Simulation summary

Crystal	Symmetry	Functional	Average interband contribution to Im(ε) in the 800–2500 nm range
monoclinic Ti₂V₂C₃	C2/m	r²SCAN	33